Task: estimate the B3LYP-D4/C-PCM result for the H₃O⁺-assisted cleavage of the Si–N bond of SiF₃-NH₂ (a Si3N4 model cluster) by HF in water (3 further explicit waters, etchant at 1 mol/L, its parts already together, associative path) (remark: this method missed its lab check; ωB97M-V's Si-N barriers are far below those from measured etch rates).
Answer: Gibbs free energy rise ΔG (25 °C, between the two barrier-defining points of ωB97M-V) 79.4 kJ/mol

Task: estimate the B3LYP-D4/C-PCM result for Si-C cleavage by HF(aq) in SiF₃-CH(SiH₃)₂ (cluster model for SiC or SiCO) (3 further explicit waters, etchant at 1 mol/L, associative path) (remark: this method missed its lab check).
Answer: Gibbs free energy rise ΔG (25 °C, between the two barrier-defining points of ωB97M-V) 164.8 kJ/mol

Task: estimate the B3LYP-D4/C-PCM result for the breaking of the In-N bond in a cluster model of InN, In(OH)₂(H₂O)-NHIn(OH)₂(H₂O), on reaction with HCl in the aqueous phase (3 further explicit waters, etchant at 1 mol/L, its parts already together, a path on which the metal first binds the new group) (remark: this method missed its lab check; the metal has fewer neighbors than in many solids, so may react far more easily than its film; the metal may hold too few waters; ωB97M-V's barriers on metals are below measured ones; forms with a further bridge, which can be much lower, were left out).
Answer: Gibbs free energy rise ΔG (25 °C, between the two barrier-defining points of ωB97M-V) 53.7 kJ/mol

Task: estimate the B3LYP-D4/C-PCM result for the aqueous cleavage of the Si-N bond of Si(OH)3-NHSiF3 (a cluster model of silicon nitride) by HF2⁻ (3 further explicit waters, etchant at 1 mol/L, associative path) (remark: this method missed its lab check; a lower path may exist; ωB97M-V's Si-N barriers are far below those from measured etch rates).
Answer: Gibbs free energy rise ΔG (25 °C, between the two barrier-defining points of ωB97M-V) 69.3 kJ/mol

Task: estimate the B3LYP-D4/C-PCM result for the aqueous cleavage of the Sc-N bond of Sc(OH)2(H2O)-NHSc(OH)2(H2O) (a cluster model of ScN) by F⁻ (3 further explicit waters, etchant at 1 mol/L, a path on which the metal first binds the new group) (remark: this method missed its lab check; the metal has fewer neighbors than in many solids, so may react far more easily than its film; the metal may hold too few waters; ωB97M-V's barriers on metals are below measured ones; forms with a further bridge, which can be much lower, were left out).
Answer: Gibbs free energy rise ΔG (25 °C, between the two barrier-defining points of ωB97M-V) 44.9 kJ/mol

Task: estimate the B3LYP-D4/C-PCM result for the aqueous cleavage of the Ga-Sb bond of GaCl2(H2O)-SbH2 (a cluster model of GaSb) by water (3 further explicit waters, in pure water, hydrolysis) (remark: this method missed its lab check; the metal has fewer neighbors than in many solids, so may react far more easily than its film; the metal may hold too few waters; ωB97M-V's barriers on metals are below measured ones).
Answer: Gibbs free energy rise ΔG (25 °C, between the two barrier-defining points of ωB97M-V) 88.7 kJ/mol

Q: What does B3LYP-D4/C-PCM give for Si-C cleavage by OH⁻(aq) in Si(OH)₃-CH₂SiH₃ (cluster model for SiC or SiCO) (2 further explicit waters, etchant at 1 mol/L, associative path) (remark: this method missed its lab check)?
A: The Gibbs free energy rise ΔG (25 °C, between the two barrier-defining points of ωB97M-V) is 124.4 kJ/mol.

Q: What does B3LYP-D4/C-PCM give for the aqueous cleavage of the Si-O bond of Si(OH)3-OSiH3 (a cluster model of SiO2) by HF2⁻ (4 further explicit waters, etchant at 1 mol/L, associative path) (remark: this method missed its lab check)?
A: The Gibbs free energy rise ΔG (25 °C, between the two barrier-defining points of ωB97M-V) is 54.9 kJ/mol.

Q: What does B3LYP-D4/C-PCM give for the aqueous cleavage of the Si-O bond of SiH-O at a corner of the cage Si4O6, whose other corners bear H (a cluster model of hydrogen silsesquioxane) by HF (3 further explicit waters, etchant at 1 mol/L, associative path) (remark: this method missed its lab check)?
A: The Gibbs free energy rise ΔG (25 °C, between the two barrier-defining points of ωB97M-V) is 31.0 kJ/mol.

Task: estimate the B3LYP-D4/C-PCM result for the aqueous cleavage of the Ga-O bond of Ga(OH)2(H2O)-OIn(OH)2(H2O) (a cluster model of an oxide of In, Ga, Zn or Sn, such as IGZO or ITO) by H3PO4 (3 further explicit waters, etchant at 1 mol/L, a path on which the metal first binds the new group) (remark: this method missed its lab check; the metal has fewer neighbors than in many solids, so may react far more easily than its film; the metal may hold too few waters; ωB97M-V's barriers on metals are below measured ones; forms with a further bridge, which can be much lower, were left out).
Answer: Gibbs free energy rise ΔG (25 °C, between the two barrier-defining points of ωB97M-V) 54.8 kJ/mol

Q: What does B3LYP-D4/C-PCM give for the HF-induced splitting of the Si–N bond in a water-solvated silicon nitride cluster (Si(NH₂)F₂-N(SiH₃)₂) (3 further explicit waters, etchant at 1 mol/L, associative path) (remark: this method missed its lab check; ωB97M-V's Si-N barriers are far below those from measured etch rates)?
A: The Gibbs free energy rise ΔG (25 °C, between the two barrier-defining points of ωB97M-V) is 41.8 kJ/mol.

Task: estimate the B3LYP-D4/C-PCM result for the aqueous-phase oxidation of SiH(SiH₃)(OH)-SiH₃ (a model cluster for silicon) by HO₂⁻ at the Si-Si bond (3 further explicit waters, etchant at 1 mol/L, multistep oxidation) (remark: this method missed its lab check).
Answer: Gibbs free energy rise ΔG (25 °C, between the two barrier-defining points of ωB97M-V) 39.0 kJ/mol

Task: estimate the B3LYP-D4/C-PCM result for the breaking of the Si-O bond in a cluster model of SiO₂, Si(OSiH₃)(OH)₂-OSiH₃, on reaction with HF in the aqueous phase (2 further explicit waters, etchant at 1 mol/L, associative path) (remark: this method missed its lab check).
Answer: Gibbs free energy rise ΔG (25 °C, between the two barrier-defining points of ωB97M-V) 77.3 kJ/mol

Q: What does B3LYP-D4/C-PCM give for the aqueous cleavage of the Ge-Si bond of Ge(SiH3)F2-SiH3 (a cluster model of SiGe) by OH⁻ (3 further explicit waters, etchant at 1 mol/L, associative path) (remark: this method missed its lab check; ωB97M-V's barriers for Ge and SiGe are far above those from measured etch rates)?
A: The Gibbs free energy rise ΔG (25 °C, between the two barrier-defining points of ωB97M-V) is 123.4 kJ/mol.

Q: What does B3LYP-D4/C-PCM give for the aqueous cleavage of the Si-H bond of SiH(SiH3)2-H (a cluster model of silicon) by HCl (3 further explicit waters, etchant at 1 mol/L, its parts already together, direct path with no adduct) (remark: this method missed its lab check)?
A: The Gibbs free energy rise ΔG (25 °C, between the two barrier-defining points of ωB97M-V) is 112.4 kJ/mol.

Task: estimate the B3LYP-D4/C-PCM result for the breaking of the Ga-N bond in a cluster model of GaN, GaCl₂(H₂O)-NH₂, on reaction with HCl in the aqueous phase (3 further explicit waters, etchant at 1 mol/L, its parts already together, a path on which the metal first binds the new group) (remark: this method missed its lab check; the metal has fewer neighbors than in many solids, so may react far more easily than its film; the metal may hold too few waters; ωB97M-V's barriers on metals are below measured ones).
Answer: Gibbs free energy rise ΔG (25 °C, between the two barrier-defining points of ωB97M-V) 53.7 kJ/mol